DFT results

formula	symmetry	method	density of states within about 0.2 eV of the Fermi energy [states/eV per atom]	average Fermi velocity [10⁵ m/s]
CaLaZn	No. 107	DFT (PBEsol)	0.817	2.912